Computed values

At the r²SCAN+rVV10 level, the band of the Ru-Ti stretch of Ti bonded to three Cl and Ru (mixed with the Ti-Cl stretch of Cl bonded to two Ru and Ti; one mode per cell) at the reacting site after the step TiCl4 → TiCl3* + Cl* on bare Ru(0001) (1.0 nm² cell) (remark: the product may have lower forms) shows a mean bond distance of the stretching bonds of 2.195 Å, a Cartesian IFC between the bonded atoms in the bond direction of 8.5 eV/Å² and a proportion of the band due to the named motion of 45 %.
According to r²SCAN+rVV10, the band of the C-H stretch of CH bonded to two C and Hf (5 modes per cell) at the reacting site after the step O-H* + (O)2Hf(C5H5)(NMe2)* → (O)3Hf(C5H5)* + HNMe2 (earlier: HfCp(NMe2)3 binds at O-H and loses NMe2 as HNMe2, then the grafted group loses NMe2 as HNMe2 to another O-H) on a-SiO2 surface at a coverage of 4.1 OH/nm² (1.5 nm² surface cell) (remark: one small patch, and a learned potential made the glass; the product may have lower forms) has a mean bond distance of the stretching bonds of 1.081 Å and a Cartesian IFC between the bonded atoms in the bond direction of 33.8 eV/Å².
At the r²SCAN+rVV10 level, the band of the antisymmetric C-H stretch of CH3 bonded to N (the lower in wavenumber of 2 such; 2 modes per cell) at the reacting site after the step Si-H* + Mo(NtBu)2(NMe2)2 → Si-Mo(NtBu)2(NMe2)* + HNMe2 on H-terminated Si(100)-(2×1) (one H per dimer atom) (1.2 nm² surface cell) (remark: the product may have lower forms) shows a mean bond distance of the stretching bonds of 1.099 Å and a Cartesian IFC between the bonded atoms in the bond direction of 28.1 eV/Å².
At the rev-vdW-DF2 level, the band of the symmetric Si-C stretch of CH3 bonded to Si (one mode per cell) at the reacting site after the step SiMe3Cl → SiMe3* + Cl* on clean (-111) facet of m-HfO2 (1.3 nm² surface cell) (remark: the product may have lower forms) shows a mean bond distance of the stretching bonds of 1.875 Å.
At the r²SCAN+rVV10 level, the band of the antisymmetric Si-N stretch of NH bonded to two Si (one mode per cell) at the reacting site after the step N-H* + SiMe3(NMe2) → N-SiMe3* + HNMe2 on β-Si3N4(10-10) (NH2: 4.5 nm⁻², NH: 4.5 nm⁻²) (1.3 nm² surface cell) (remark: the product may have lower forms) shows a mean bond distance of the stretching bonds of 1.733 Å and a Cartesian IFC between the bonded atoms in the bond direction of 18.2 eV/Å².